Q: What does LDA give for tetragonal YPd$_2$B$_2$C (space group #139) (remark: doubtful: it includes the strain energy of another functional's geometry)?
A: The formation energy is -0.5 eV per atom.

Q: What does HSE06+BSE give for orthorhombic RbH$_2$I (space group #59) (on the lattice of CsH2I)?
A: The binding energy of the lowest direct exciton is 1.278 eV, the energy of the lowest bright exciton is 4.020 eV and the refractive index at 589 nm with excitons is 1.843.

Q: What does HISS give for Ta2Ru2CN (space group Pm)?
A: The density of states within about 0.2 eV of the Fermi level is 0.309 states/eV per atom.

Task: estimate the r2SCAN+D4+SOC result for tetragonal CsRbCd$_2$P$_2$ (space group #99) (-0.8% biaxial strain in the (001) plane).
Answer: energy relative to the unstrained cell 0.723 meV/atom and mean in-plane stress, positive in tension -0.522 GPa